r²SCAN run on Y3CuAl3Ge2 (P-62m) finished: V_zz at the Al nucleus = 0.99 ×10²¹ V/m², asymmetry parameter η of the Al EFG tensor = 0.88, abs(C_Q) for Al = 3.53 MHz, frequency of the uppermost Al NQR line = 0.951 MHz, V_zz at the Ge nucleus = -10.0 ×10²¹ V/m², asymmetry parameter η of the Ge EFG tensor = 0.00
r2SCAN+U run on CaInPuCl6 (P-31c) finished: formation energy from the elements = -2.2 eV per atom
r²SCAN run on FrOH·H₂O (Amm2) finished: distance between the nearest oxygen and hydrogen atoms = 0.97 angstrom, distance between the nearest francium and oxygen atoms = 3.31 angstrom
r²SCAN run on Ti₃Fe₈Sn intermetallic (R3m) finished: C11 = 265 GPa, C12 = 83.7 GPa, C13 = 71.2 GPa, C33 = 266 GPa, C44 = 77.7 GPa, C14 = -16.4 GPa
r²SCAN run on TaNb₁₄Sn intermetallic (P4/mmm) finished: absorptive part of the interband relative permittivity at 0.5 eV = 104, absorptive part of the interband relative permittivity at 0.75 eV = 70, absorptive part of the interband relative permittivity at 1 eV = 53, absorptive part of the interband relative permittivity at 1.25 eV = 38, absorptive part of the interband relative permittivity at 1.5 eV = 29, absorptive part of the interband relative permittivity at 2 eV = 19
r²SCAN run on Ta6WFe (I4/mmm) finished: Fermi-level density of states = 0.71 per eV per atom
r²SCAN run on Bi2TiO5 (C2/c) finished: mean atoms-in-molecules (AIM) charge on Bi = 1.99 e, mean atoms-in-molecules (AIM) charge on Ti = 2.22 e, mean atoms-in-molecules (AIM) charge on O = -1.24 e
r²SCAN run on Ba₂LaNbO₆ (barium lanthanum niobium oxide) (R-3) finished: Ba 5p electron count per atom (filled states) = 5.9, occupied Ba 5p band centre relative to the VBM = -10.71 eV, La 5d electron count per atom (filled states) = 1.3, occupied La 5d band centre relative to the VBM = -2.13 eV, La 4f electron count per atom (filled states) = 0.3, occupied La 4f band centre relative to the VBM = -1.08 eV